Computed values

rutile F2Ni, neutral Ni monovacancy, 24 atoms per supercell
functional: LDA+U
remark: doubtful: the moment doesn't fit the electron count, so bands are partly filled on this k-mesh
net magnetic moment of the simulation cell (spin only): 3.232 Bohr magnetons
max. atomic spin moment m_s: 1.934 Bohr magnetons

BiNa3O4 (P2/c), Sn substituting for Bi, sublattice concentration 1/4
functional: AM05
net magnetic moment of the simulation cell (spin only): 0.987 Bohr magnetons
max. atomic spin moment m_s: 0.393 Bohr magnetons

BrCl3Li4 (Cmmm), Te substituting for Cl (site 2 of 2), sublattice concentration 1/12
functional: DFT-PBE
net magnetic moment of the simulation cell (spin only): 1 Bohr magnetons
max. atomic spin moment m_s: 0.320 Bohr magnetons

MgO4Zn3 (Pm), neutral Mg monovacancy, 32 atoms per supercell
functional: PBEsol+D3(BJ)
net magnetic moment of the simulation cell (spin only): 2 Bohr magnetons
max. atomic spin moment m_s: 0.296 Bohr magnetons